When the gas-phase dissociative electron attachment e⁻ + CoF(CO)3 → Co(CO)3 + F⁻ is calculated with CCSD(T)//ωB97X-D3(BJ) (remark: not checked against measurements; some of this molecule's thresholds have a large triples correction; a ground state's spin is unsure; spin-contaminated), the thermodynamic threshold energy at 0 K is 0.93 eV.
We ran B2GP-PLYP-D3(BJ)//ωB97X-D3(BJ) on the gas-phase ion-pair formation e⁻ + Si(NMe2)(OMe)3 → Si(OMe)3⁻ + NMe2⁺ (rearranged) + e⁻ (remark: not checked against measurements) and found that its thermodynamic threshold energy at 0 K is 8.79 eV.